Computed values

## clean monoclinic ZrO2(-111) surface, O atom (bonded to C, and to Zr of the surface; O-C 1.27 Å, O-surface Zr 2.20 Å) of intact adsorbed Mo(CO)6, coverage 0.75 per nm²
r2SCAN on r2SCAN+rVV10 geometries results
Bader charge of O (ground state): -1.23 e
Bader charge of O (with the core hole, counting its charge): -0.74 e
adsorbate's gain of Bader electrons with the core hole (which overstates the charge transfer): 0.27

## clean α-Al2O3(0001) surface, surface O atom (bonded to 5 Al; 2.2 Å below the adsorbate-free surface's top heavy atom; one of 2 alike) beside reacted CF3COOH (split into C2F3O2 (on Al) and H (on O)), coverage 0.73 per nm²
r2SCAN on r2SCAN+rVV10 geometries results
remark: other products may be lower
Bader charge of O (ground state): -1.70 e
Bader charge of O (with the core hole, counting its charge): -0.99 e
range of the initial-state O 1s shifts over the like atoms (highest less lowest): 0.10 eV

## HfO2(001) (monoclinic, fluorinated, bridging F: 7.6 nm⁻²), O atom (bonded to Mo, and to Hf of the surface) of intact adsorbed MoO2Cl2, coverage 0.95 per nm²
r2SCAN on r2SCAN+rVV10 geometries results
remark: one of several forms of this termination; the surface is metastable, as it has a lower form; partly dissociated, with a bond stretched by over 18%
Bader charge of O (ground state): -0.95 e
Bader charge of O (with the core hole, counting its charge): -0.64 e
adsorbate's gain of Bader electrons with the core hole (which overstates the charge transfer): 0.27

## Cu(111) (clean surface), O atom (bonded to H and C) of intact adsorbed tBuCOOH, coverage 1.14 per nm²
r2SCAN on r2SCAN+rVV10 geometries results
Bader charge of O (ground state): -1.21 e
Bader charge of O (with the core hole, counting its charge): -0.82 e
adsorbate's gain of Bader electrons with the core hole (which overstates the charge transfer): 0.57

## amorphous InGaZnO4 surface with OH at an areal density of 6.9 nm⁻², surface O atom (bonded to H and Ga, and to Ga of the adsorbate; donating an H bond to O; 0.2 Å below the adsorbate-free surface's top heavy atom) beside intact adsorbed GaCl3, coverage 0.86 per nm²
r2SCAN on r2SCAN+rVV10 geometries results
remark: one small patch, and a learned potential made the glass; the surface is metastable, as it has a lower form; at best metastable, as a reacted form is lower
Bader charge of O (ground state): -1.33 e
Bader charge of O (with the core hole, counting its charge): -1.02 e

## rhombohedral perovskite lanthanum aluminum oxide, H_i center, charge +1, atom: O with 1 H at 0.98 Å, 2 Al at 1.97 to 2.07 Å and 4 La at 2.56 to 3.01 Å, 1.0 Å from the defect
r2SCAN meta-GGA results
Bader charge of O (ground state): -1.48 e
change in the Bader charge of O (from the perfect crystal): 0.07 e

## (101)-oriented α-cristobalite SiO2 with 4.9 × 10¹⁴ surface F atoms/cm², O atom (bonded to O and Si of the surface) of adsorbed atomic O, coverage 0.61 per nm²
r2SCAN on r2SCAN+rVV10 geometries results
remark: a bond of the surface opens
Bader charge of O (ground state): -0.80 e

## hydroxylated wurtzite ZnO(0001), with 5.6 bridging OH per nm², surface O atom (bonded to H and Zn, and to Zn of the adsorbate; 0.6 Å above the adsorbate-free surface's top heavy atom) beside the adsorbed product of the step O-ZnEt* + O3 → O-Zn(OOOEt)* (earlier: ZnEt2 binds at O-H and loses Et as C2H6), coverage 0.92 per nm²
r2SCAN on r2SCAN+rVV10 geometries results
remark: the slab has an unscreened polarization field; the product may have lower forms
Bader charge of O (ground state): -1.27 e
Bader charge of O (with the core hole, counting its charge): -0.82 e

## bixbyite indium sesquioxide (Ia-3), (Hf_In–O_i) defect complex, charge +1, on the In site with 6 O at 2.13 to 2.23 Å
r2SCAN meta-GGA results
Bader charge of O (one atom 1.0 Å from the defect's centre): -0.68 e
Bader charge of O (one atom 1.5 Å from the defect's centre): -0.73 e
Bader charge of O (one atom 2.1 Å from the defect's centre): -1.31 e
Bader charge of O (one atom 2.2 Å from the defect's centre): -1.30 e
Bader charge of O (one atom 2.3 Å from the defect's centre): -1.31 e
Bader charge of O (one atom 2.8 Å from the defect's centre): -1.31 e

## bare Si(100) p(2×2) surface with tilted dimers, O atom (bonded to C) of intact adsorbed CO2, coverage 0.85 per nm²
r2SCAN on r2SCAN+rVV10 geometries results
Bader charge of O (ground state): -1.14 e

## wurtzite gallium mononitride, (O_N–P_N) defect complex, charge +1, atom: O with 4 Ga at 2.01 to 2.03 Å, part of the defect
r2SCAN meta-GGA results
Bader charge of O (ground state): -1.32 e

## bixbyite yttrium(III) oxide, (O_i–O_i) defect complex, charge -2
r2SCAN meta-GGA results
Bader charge of O (one atom 3.0 Å from the defect's centre): -1.45 e
Bader charge of Y (one atom 3.4 Å from the defect's centre): 2.20 e
Bader charge of Y (one atom 3.5 Å from the defect's centre): 2.21 e
Bader charge of Y (one atom 3.7 Å from the defect's centre): 2.19 e
Bader charge of Y (one atom 3.8 Å from the defect's centre): 2.21 e
Bader charge of Y (one atom 4.1 Å from the defect's centre): 2.21 e

## bare (010)-oriented β-Ga2O3 surface, surface O atom (bonded to Ga, and to Mo of the adsorbate; 0.4 Å above the adsorbate-free surface's top heavy atom) beside the adsorbed product of the step MoO2Cl2 → MoO2Cl* + Cl*, coverage 0.73 per nm²
r2SCAN on r2SCAN+rVV10 geometries results
remark: the surface is metastable, as it has a lower form; the product may have lower forms
Bader charge of O (ground state): -1.13 e
Bader charge of O (with the core hole, counting its charge): -0.72 e